Calculated properties

formula  symmetry  system  method  remark  result
zinc blende Al0.75Sc0.25N with Ca on 2.08% of the cation sites and O on 2.08% of the anion sites  -  stress-free, one quasi-random Al35Sc12CaN47O cell  r²SCAN+rVV10  -  volume per cation site 22.86 Å³
OH-terminated m-ZrO2(001) (7.5 bridging OH nm⁻²)  -  Si atom (in C3H9Si; bonded to 3 C, and to O of the surface) of the adsorbed product of the step O-H* + SiMe3(NMe2) → O-SiMe3* + HNMe2, areal coverage of 0.93 per square nanometer  HSE06 ΔSCF on r²SCAN+rVV10 geometries  not checked against measurements; the product may have lower forms  core-level Si 2p3/2 binding-energy shift (relative to Si bonded to N and 3 C in gaseous SiMe3(NMe2)) -0.33 eV
amorphous In-Ga-O with In:Ga = 1:2  -  Ga atom (bonded to 5 O; to 4 O without the defect; 3.08 Å from the defect) at an O vacancy (charge +2; the missing O was bonded to 2 Ga; nearest metals Ga at 1.9 Å, Ga at 2.7 Å, Ga at 2.8 Å, In at 2.8 Å and Ga at 3.1 Å)  r²SCAN  such values missed their lab check; a learned potential made the glass  quadrupole coupling C_Q of ⁷¹Ga -9.3 MHz; field-gradient asymmetry η 0.70
SiH3Cl adsorbed on Co/Si-terminated CoSi(100) precovered with 3.4 CO per nm²  -  1.17 nm² cell  optB88-vdW//rev-vdW-DF2  the same calculation in rev-vdW-DF2 missed its lab check on clean surfaces; it may split as it lands  adsorption energy (negative if bound) -1.62 eV
the aqueous reaction HF + SiF3(OHf(OH)3) → SiF4 + Hf(OH)4  -  undissociated molecules at 1 mol/L in pure water, no explicit solvent  LC-ωPBE-D3(BJ)/SMD//B3LYP-D4  checked against only a few measurements; the continuum hydrates HF too weakly  Gibbs energy of reaction at 25 °C 21.0 kJ/mol
alpha-quartz SiO2  -  Sn atom occupying a Si lattice site adjacent to a F atom occupying an O lattice site, total spin moment of 0 μB in the +1 charge state and 1 μB in the 0 charge state, with a metastable structure in the +1 charge state  DD-r²SCAN  it has rearranged away from the named sites; one vibration describes it poorly; such values missed their lab check  Huang Rhys factor (charge +1, from the geometry of charge 0) 99; effective phonon energy (charge +1, along the +1/0 configuration coordinate) 19 meV; Huang Rhys factor (charge 0, from the geometry of charge +1) 130; effective phonon energy (charge 0, along the +1/0 configuration coordinate) 17 meV; emission width at 0 K (electron capture at charge +1) 0.57 eV; emission width at 0 K (hole capture at charge 0) 0.55 eV
In-Ga-Zn oxide (amorphous, 10:1:1 metal atomic ratio)  -  O atom (bonded to 4 In at 2.12 to 2.30 Å) (the lower in coupling of 2 such), pristine, quenched model 7  r²SCAN with semicore states  such values missed their lab check; a learned potential made the glass  quadrupole coupling C_Q of ¹⁷O -2.71 MHz
hydroxylated wurtzite ZnO(0001), with 5.6 bridging OH per nm²  -  reaction O-In(NMe2)2* + H2O → O-In(NMe2)(OH)* + HNMe2 (co-reactant's ligand exchange; following O-H* + In(NMe2)3 → O-In(NMe2)2* + HNMe2; the grafted In is bonded to one O and one OH of the surface), 1.08 nm² cell  r²SCAN+rVV10  this method missed its lab check on barriers; a barrierless path may exist; the polar slab has an unscreened field; the reference surface relaxed to a lower form  activation barrier (from an intermediate) 0.11 eV; transition-state energy (relative to the separated reactants) -1.14 eV; reverse barrier (from an intermediate) 0.27 eV; overall barrier (largest rise from any state to a later one, desorption included) 1.44 eV
hydroxyl-terminated α-Al2O3(0001) (15.3 μ-OH/nm²)  -  band of the bend of OH bonded to two Al (the highest in wavenumber of 4 such; one mode per cell) at the reacting site after the step O-H* + MoCl5 → O-MoCl4* + HCl, A_cell = 1.4 nm²  rev-vdW-DF2  such values missed their lab check in r2SCAN+rVV10; the product may have lower forms  harmonic wavenumber 955 cm-1
RuO2  P42/mnm, no. 136  He interstitial migration  r²SCAN  not checked against measurements; run without spin, though r2SCAN would give the crystal moments  migration barrier for diffusion along [001] (without zero-point energy) 0.08 eV; migration barrier for diffusion along [001] (with zero-point energy) 0.07 eV
association complex formed by PtF6 and TiCl4 in the gas phase before they exchange ligands to yield PtClF5 and TiCl3F  -  spin triplet  ωB97X-D3(BJ)  -  Ti-F distance (bond that the reaction forms) 1.96 Å; Ti-F Mayer bond order (bond that the reaction forms) 0.48
amorphous In-Ga-O with In:Ga = 2:1  -  In atom (bonded to 6 O; 2.22 Å from the defect) at an O vacancy (charge +2; the missing O was bonded to 4 In; nearest metals In at 2.2 Å, In at 2.3 Å, In at 2.3 Å, In at 2.5 Å and In at 3.6 Å)  LAK on r²SCAN geometries  such values missed their lab check, which had only other elements; a learned potential made the glass  quadrupole coupling C_Q of ¹¹⁵In 211 MHz
hydroxylated monoclinic HfO2(-111) slab carrying 2.3 terminal OH groups, 2.3 bridging OH groups and 2.3 H2O molecules per square nanometer of surface  -  C atom (bonded to H and 2 C) of intact adsorbed acetylacetone (enol), areal coverage of 0.76 per square nanometer  PBEsol ΔSCF on r²SCAN+rVV10 geometries  its lab check passed, but had no case like this; at best metastable, as a reacted form is lower  core-level C 1s binding energy (from the vacuum level of the adsorbate-free surface, calibrated to one measured line) 290.38 eV
In-Ga-Zn oxide (amorphous, 3:2:1 metal atomic ratio)  -  Ga atom (bonded to 4 O; 3.51 Å from the defect) at interstitial H (charge +1; as a hydroxyl; nearest metals Zn at 2.4 Å, In at 2.6 Å, Zn at 2.8 Å, Ga at 3.2 Å and Ga at 3.4 Å)  r²SCAN  such values missed their lab check; a learned potential made the glass  quadrupole coupling C_Q of ⁷¹Ga 22.9 MHz; field-gradient asymmetry η 0.65
Hacac(ads) on Rh(100)  -  Hacac: acetylacetone (enol)  rev-vdW-DF2  -  shortest bond from adsorbate C to surface Rh 2.10 Å; shortest bond from adsorbate O to surface Rh 2.09 Å; longest C-C bond length within the adsorbate 1.51 Å; longest C-O bond length within the adsorbate 1.41 Å
reconstructed, initially clean β-Si3N4(0001) slab with 3 Br substituted for each of 2.7 N atoms per nm²  -  A = 1.50 nm² per surface cell  RPBE//r²SCAN+rVV10  a rebuilt layer, which a real surface needn't reach  shift of the vacuum level from the unmodified surface (against the potential deep in the slab) 0.02 eV
bare molybdenum (110) substrate  -  band of the rock of CH2 bonded to two Mo and N (mixed with the twist of CH2 bonded to two Mo and N; one mode per cell) at the reacting site after the step NMe2* → MeN=CH2* + H* (earlier: NMe2 is adsorbed alone), A_cell = 1.1 nm²  r²SCAN+rVV10  not checked against measurements; the product may have lower forms  infrared intensity (per cell, field normal to the surface) 1.1 km/mol
the product complex of the gas-phase ligand exchange WH2(O)F2 + BH3 → WH3(O)F + BH2F  -  singlet  ωB97X-V  -  total Hirshfeld charge on the first reactant's atoms -0.04 e
β-Ga2O3  C2/m, no. 12  Zr atom occupying a Ga lattice site adjacent to a Be atom occupying a Ga lattice site, charge +1, spin 1/2, on the Ga site with 4 O at a mean 1.84 Å and the Ga site with 6 O at a mean 2.00 Å, about C1 symmetry, nucleus: Ga with 6 O at 1.92 to 2.11 Å, 2.11 Å from the atom with the most spin  PBEsol on HSE06 geometries  the isotropic part lacks core polarization  isotropic ⁶⁹Ga hyperfine coupling a -50.4 MHz; axial ⁶⁹Ga hyperfine coupling b (A∥ = a + 2b) -0.90 MHz
Si(111) with a full monolayer of Cl, one bound to each top Si atom  -  surface Si atom (bonded to Cl and 2 Si, and to O of the adsorbate; 1.8 Å below the adsorbate-free surface's top heavy atom) beside reacted H2O2 (split into H2O (with no bond to the surface) and O (on Si)), areal coverage of 0.87 per square nanometer  r²SCAN on r²SCAN+rVV10 geometries  other products may be lower  Bader charge of Si (ground state) 1.57 e; Bader charge of Si (with the core hole, counting its charge) 0.65 e
an O vacancy with added 2 H near the interface of SiO2 on the polar faces of GaN  -  0.7 Å into the amorphous SiO2 from interface 1, the Ga face, (0001), of GaN against SiO2  HSE  one site in one model; the passivant doesn't stay bonded at the defect; not checked against measurements  binding energy (positive if bound) relative to 2 free H atoms (Fermi level at the VBM of GaN) 7.13 eV
amorphous Ga-Zn-O with Ga:Zn = 1:1  -  O atom (bonded to 1 Ga and 3 Zn; 3.81 Å from the defect) at interstitial H (charge -1; as a hydroxyl; nearest metals Ga at 2.5 Å, Zn at 2.6 Å, Zn at 2.8 Å, Zn at 2.8 Å and Ga at 3.1 Å)  r²SCAN  such values missed their lab check; a learned potential made the glass; metals trap two of the electrons; includes a lasting rearrangement of the glass  quadrupole coupling C_Q of ¹⁷O 1.39 MHz; field-gradient asymmetry η 0.20
adsorbate-free Au(111) surface  -  ordered monolayer of the sulfonic acid C4H10O3S (R-SO3H → RSO3* + ½ H2, R = butyl)  BEEF-vdW on rev-vdW-DF2 geometries  this kind of calculation missed its lab check; without the herringbone reconstruction  packing density with the lowest energy per molecule (out of 3.43, 3.92 and 4.58) 4.58 molecules/nm²
amorphous In-Zn oxide (In:Zn = 2:1)  -  O atom (bonded to 2 In and 2 Zn; 3.61 Å from the defect) at an O vacancy with one H 3.3 Å away (charge -1; as H on metal; the missing O was bonded to 3 In and 1 Zn; the metals nearest to the vacant site are In at 1.8 Å, In at 1.9 Å, In at 2.0 Å, In at 3.4 Å and In at 3.5 Å)  r²SCAN  such values missed their lab check; a learned potential made the glass; metals trap two of the electrons, and in HSE06 such forms are almost never as stable as charge +1  quadrupole coupling C_Q of ¹⁷O -4.63 MHz; field-gradient asymmetry η 0.55
HfSiO4  I41/amd  Al on Si's site next to Y on Hf's site, charge -1, spin 1/2, about Cs symmetry, nucleus: O with 1 Al at 1.79 Å, 1 Hf at 2.26 Å and 1 Y at 2.28 Å, with the most spin  PBEsol on HSE06 geometries  -  isotropic ¹⁷O hyperfine coupling a -18.1 MHz; axial ¹⁷O hyperfine coupling b (A∥ = a + 2b) -79.9 MHz; quadrupole coupling eQVzz/h of ¹⁷O -8.71 MHz; net spin on the atom (in its Voronoi cell) 0.550 electrons
the reaction SiBrI3* → SiBrI2* + I* on Si-terminated Mo5Si3(110)  -  -  rev-vdW-DF2  not checked against measurements  reaction energy (each species adsorbed separately) -0.56 eV
amorphous In-Ga-O with In:Ga = 1:5  -  O atom (bonded to 1 In and 2 Ga at 1.85 to 2.17 Å), pristine, quenched model 5  LAK on r²SCAN geometries  such values missed their lab check; a learned potential made the glass  quadrupole coupling C_Q of ¹⁷O 5.81 MHz
(110) surface of germanium with every outermost atom terminated by a single hydrogen atom  -  etch step (*Ge)(*GeH)2GeF + F2(g) → (*GeH)2GeF2 + *GeF (F2 breaking the Ge-Ge back bond), 1.36 nm² slab model  r²SCAN+rVV10  its k-points omit Γ, so the gap may be too wide  highest occupied level of the slab (before the step, relative to vacuum) -5.18 eV; lowest unoccupied level of the slab (before the step, relative to vacuum) -3.05 eV; highest occupied level of the slab (after the step, with any gaseous product gone, relative to vacuum) -5.69 eV; lowest unoccupied level of the slab (after the step, with any gaseous product gone, relative to vacuum) -3.59 eV
Al2O3 on 4H-SiC(0001)  -  O atom (bonded to 1 C at 1.49 Å and 2 Al at 1.75 to 2.17 Å; 2.1 Å from the defect's centre; 0.6 Å into the amorphous Al2O3 from the interface at the C face (000-1) of 4H-SiC) at an O vacancy (charge +2; 1.8 Å into the amorphous Al2O3 from the interface at the C face (000-1) of 4H-SiC) in a stack  PBEsol ΔSCF on HSE06 geometries  atoms' shifts narrowly missed their lab check; one small model of the interface; includes a wider rearrangement of the stack; atoms move off their sites  core-level O 1s binding-energy shift (relative to the same atom without the defect) 1.30 eV; initial-state part of the O 1s shift (relative to the same atom without the defect) 1.37 eV; final-state (screening) part of the O 1s shift (relative to the same atom without the defect) -0.07 eV
bond-breaking step CH3CH2I* → CH3CHI* + H* on fluorine-precovered iridium (111), 11.6 F nm⁻²  -  lateral cell area: 1.03 nm²  rev-vdW-DF2  not checked against measurements  reaction energy (each species adsorbed separately) -0.11 eV
gas-phase dissociation Ru(NH2)(hfac)(CO)2 → Ru(NH2)(hfac)(CO) + CO  -  hfac: hexafluoroacetylacetonato  ωB97M-V//ωB97X-D3(BJ)  not checked against measurements; a ground state's spin is unsure  bond dissociation energy at 0 K 1.32 eV
NiF2(110)  -  reaction Ni* + 2 F* + 2 SiH4(g) → Ni vacancy + NiH2(g) + 2 SiH3F(g) at a top Ni atom (originally bonded to 5 F), 1.20 nm² cell  r²SCAN+rVV10  this method missed its lab check on which materials etch; another spin state is close in energy  overall reaction energy per atom removed 5.27 eV